{"formula": "wurtzite GaN", "sg": "P63mc", "case": "S on N's site next to a vacancy of N, charge 0, Cs symmetry, local vibrational mode: the highest of 3, mainly a stretch of Ga-S, in a phonon gap", "xc": "RPBE at r2SCAN's lattice", "remark": "its lab check passed, but had no case like this; the structure may be metastable in r2SCAN", "harmonic frequency [cm⁻¹]": 379}
{"formula": "4H-SiC", "sg": "#186", "case": "nearest-neighbor Mg_Si–V_C pair, 4H polytype, charge -1, Cs symmetry, local vibrational mode: the 2nd highest of 3, mostly of atoms other than the defect's Mg, in a phonon gap", "xc": "PBEsol at r2SCAN's lattice", "remark": "its lab check passed, but had no case like this", "harmonic frequency [cm⁻¹]": 683}
{"formula": "clean (100) face of silicon with p(2×2)-ordered buckled dimers", "case": "band of the Hf-Cl stretch of Cl bonded to Hf (the higher in wavenumber of 2 such; one mode per cell) at the reacting site before the step HfCl3* → HfCl2* + Cl* (earlier: HfCl4 dissociates at its bond to Cl), cell area 1.2 nm²", "xc": "GGA-PBEsol", "harmonic vibrational frequency [cm⁻¹]": 389}
{"formula": "β-Si3N4(10-10) with NH2 and NH coverages of 4.5 and 4.5 nm⁻²", "case": "band of the antisymmetric N-H stretch of hydrogen-bonded NH2 bonded to Si (6 modes per cell) at the reacting site before the step N-H* + HfCl4 → N-HfCl3* + HCl, cell area 1.3 nm²", "xc": "GGA-PBEsol", "remark": "such values missed their lab check in r2SCAN+rVV10", "intensity-weighted band center in the harmonic approximation [cm⁻¹]": 3439}
{"formula": "amorphous SiO2 surface with 4.1 OH groups per nm²", "case": "band of the bend of OH bonded to Si (the highest in wavenumber of 3 such; one mode per cell) at the reacting site before the step O-H* + SiMe3(OMe) → O-SiMe2(OMe)* + CH4, cell area 1.5 nm²", "xc": "r2SCAN+rVV10", "remark": "such values missed their lab check in r2SCAN+rVV10; one small patch, and a learned potential made the glass", "harmonic vibrational frequency [cm⁻¹]": 1080, "harmonic wavenumber after deuteration (H → D) [cm⁻¹]": 830}
{"formula": "wurtzite AlN", "case": "nearest-neighbor C_N–Li_Al pair, charge -2, C3v symmetry, local vibrational mode: the only one, mostly of atoms other than the defect's C and Li, in a phonon gap", "xc": "RPBE at r2SCAN's lattice", "remark": "its lab check passed, but had no case like this", "harmonic frequency [cm⁻¹]": 589}
{"formula": "m-HfO2(-111) surface without adsorbates", "case": "gain peak (mostly the symmetric C-H stretch of CH3 bonded to N; the higher in wavenumber of 2 such) in the infrared difference spectrum (after less before, reacting groups only, field normal to the surface, 20 cm-1 line width) of the step SiMe2(NMe2)2 → SiMe2(NMe2)* + NMe2*, cell area 1.3 nm²", "xc": "r2SCAN+rVV10", "remark": "such values missed their lab check in r2SCAN+rVV10; the product may have lower forms", "harmonic vibrational frequency [cm⁻¹]": 2988}
{"formula": "amorphous InGaZnO4 surface with 6.9 OH groups per nm²", "case": "band of the Ga-O stretch of OH bonded to Ga and W (mixed with the antisymmetric W-F stretch of F bonded to W; Ga-F stretch of F bonded to Ga and W; one mode per cell) at the reacting site before the step O-WF5* + H2O → O-WF4(OH)* + HF (earlier: WF6 binds at O-H and loses F as HF), cell area 1.2 nm²", "xc": "GGA-PBEsol", "remark": "such values missed their lab check in r2SCAN+rVV10; one small patch, and a learned potential made the glass", "harmonic vibrational frequency [cm⁻¹]": 566}
{"formula": "bare ruthenium (0001) substrate", "case": "band of the umbrella of CH3 bonded to C (2 modes per cell) at the reacting site after the step ZnEt2 → ZnEt* + Et*, cell area 1.0 nm²", "xc": "GGA-PBEsol", "remark": "such values missed their lab check in r2SCAN+rVV10; the product may have lower forms", "intensity-weighted band center in the harmonic approximation [cm⁻¹]": 1334}
{"formula": "HfSiO4", "sg": "#141", "case": "nearest-neighbor P_Si–V_Si pair, charge -3, C1 symmetry, local vibrational mode: the only one", "xc": "HSE06 at r2SCAN's lattice", "remark": "its lab check passed, but had no case like this; the structure may be metastable in r2SCAN; may lie within the host's longitudinal optical band", "harmonic frequency [cm⁻¹]": 1166}
{"formula": "bare molybdenum (110) substrate", "case": "band of the bend of NH bonded to C and two Mo (the 2nd highest in wavenumber of 3 such; one mode per cell) at the reacting site after the step aniline → NHPh* + H* (aniline dissociates at a bond to H), cell area 1.1 nm²", "xc": "r2SCAN+rVV10", "remark": "such values missed their lab check in r2SCAN+rVV10; the product may have lower forms", "harmonic vibrational frequency [cm⁻¹]": 769}
{"formula": "clean (100) face of germanium with p(2×2)-ordered buckled dimers", "case": "gain peak (mostly the symmetric C-H stretch of CH3 bonded to N; the lower in wavenumber of 2 such) in the infrared difference spectrum (after less before, reacting groups only, field normal to the surface, 20 cm-1 line width) of the step Hf(NEtMe)4 → Hf(NEtMe)3* + NEtMe*, cell area 1.3 nm²", "xc": "r2SCAN+rVV10", "remark": "the product may have lower forms", "harmonic vibrational frequency [cm⁻¹]": 2935}
{"formula": "W(110)-(2×1)-O surface, 0.5 ML O in threefold hollows", "case": "band of the umbrella of CH3 bonded to Si (3 modes per cell) at the reacting site after the step SiMe3(NMe2) → SiMe3* + NMe2*, cell area 1.1 nm²", "xc": "rev-vdW-DF2", "remark": "such values missed their lab check in r2SCAN+rVV10; the product may have lower forms", "intensity-weighted band center in the harmonic approximation [cm⁻¹]": 1243}
{"formula": "La2O3(0001) (hexagonal, hydroxylated, 10.0 OH/nm²)", "case": "band of the O-H stretch of weakly hydrogen-bonded OH bonded to three La (the higher in wavenumber of 2 such; one mode per cell), cell area 1.2 nm²", "xc": "rev-vdW-DF2", "remark": "such values missed their lab check in r2SCAN+rVV10; one of several forms of this termination", "harmonic vibrational frequency [cm⁻¹]": 3651}
{"formula": "rhombohedral LaAlO3", "sg": "#167", "case": "nearest-neighbor N_O–V_Al pair, charge +2, C1 symmetry, local vibrational mode: the 2nd highest of 3 found about its light atoms, an asymmetric O-N-O stretch", "xc": "HSE06 at r2SCAN's lattice", "remark": "its lab check passed, but had no case like this", "harmonic frequency [cm⁻¹]": 1334}